Computed values

| formula | system | functional | remark | Arrhenius activation energy of the reaction from the adsorbed state (250 °C) [eV] | log10 of the rate constant of the reaction from the adsorbed state in s⁻¹ (250 °C) | log10 of the reverse rate constant in s⁻¹ (250 °C) | log10 of the forward rate per site in s⁻¹, ignoring the reverse reaction (250 °C) |
|---|---|---|---|---|---|---|---|
| amorphous SiO2 with 4.1×10¹⁴ OH/cm² | reaction O-H* + Ru(PhEt)(Et-chd) → O-Ru(PhEt)(Et-chd·H)* (Ru(PhEt)(Et-chd) = (1-ethyl-1,4-cyclohexadiene)(ethylbenzene)ruthenium) at a full inhibitor layer of (dimethylamino)trimethylsilane (bound by SiMe3(NMe2) + H* → SiC3H9* + C2H7N; 2.8 per nm²), less one molecule per cell,, 1.45 nm² supercell, gas pressure 10 Pa | transition-state theory on ωB97M-V//r2SCAN+rVV10 | not checked against measurements; an unconfirmed saddle; one patch of a glass that a learned potential made; the slab has a lower form; with estimated vibrations | 1.01 | 3.3 | 11.2 | -3.4 |